TiSiO4 [P2], at 5 GPa | PBEsol0 | calculated VBM–CBM gap 6.2 eV
F8MnNi3 [P2/m, no. 10] | PET-OMat-S (machine-learned potential) (remark: without LO-TO splitting) | top zone-centre optical mode 513 cm-1
CdPbO2 [P4/nmm] | HSE03 | calculated VBM–CBM gap 2.1 eV
CGe3Si3 [Cm, no. 8] | PET-MAD-S 1.6 (machine-learned potential) | ΔH_f 0.2 eV/atom